formula; symmetry; theory; result
Y8CuAl2; C2/m, no. 12; r2SCAN; "Y-4d N(EF) per eV per Y atom 0.93; Cu-3d N(EF) per eV per Cu atom 0.14; Al-3p N(EF) per eV per Al atom 0.32"
CuNi(SO4)2; P2_1/c, no. 14; r²SCAN+U; "11 component of the elastic stiffness tensor in Voigt notation 119 GPa; 12 component of the elastic stiffness tensor in Voigt notation 69.9 GPa; 13 component of the elastic stiffness tensor in Voigt notation 42.1 GPa; 22 component of the elastic stiffness tensor in Voigt notation 182 GPa; 23 component of the elastic stiffness tensor in Voigt notation 58.6 GPa; 33 component of the elastic stiffness tensor in Voigt notation 117 GPa"
CsCdScF6; Imma; r2SCAN; "conduction-band density-of-states effective mass 0.62 m_0; Nc at 300 K 1.2e+19 cm⁻³; splitting between the lowest and second-lowest conduction bands 0.97 eV; effective mass of a hole (m*h) 3.3 m_0; mh* (DOS) 4.4 m_0; hole effective density of states (Nv) at 300 K 2.3e+20 cm⁻³"
Y2FeIr4Si3; P-4m2; r2SCAN; "ħω_p 2.23 eV; rms electron group velocity at EF 2.71 ×10⁵ m/s; product of electrical resistivity ρ and carrier mean free path λ 28.9 ×10⁻¹⁶ Ω m²; smallest principal plasma frequency 1.79 eV; max. plasma freq. 2.42 eV; resistivity scaling figure of merit ρλ for the best axis 24.9 ×10⁻¹⁶ Ω m²"